Crystal & Symmetry & Method & Result \\
\hline
CoPtF$_{6}$ & R-3 & r2SCAN+U & average partial charge on cobalt by Bader partitioning 1.62 e; average partial charge on platinum by Bader partitioning 2.06 e; average partial charge on fluorine by Bader partitioning -0.61 e \\
In$_{2}$Bi & Immm & r2SCAN+rVV10 & average partial charge on indium by Bader partitioning 0.11 e; average partial charge on bismuth by Bader partitioning -0.22 e \\
SrSnBr$_{4}$ & C2/m & r2SCAN+rVV10 & average partial charge on strontium by Bader partitioning 1.58 e; average partial charge on tin by Bader partitioning 1.19 e; average partial charge on bromine by Bader partitioning -0.69 e \\
Pt$_{8}$SiB$_{2}$ & C2/m & DFT-r2SCAN & average partial charge on platinum by Bader partitioning -0.34 e; average partial charge on silicon by Bader partitioning 1.87 e; average partial charge on boron by Bader partitioning 0.44 e \\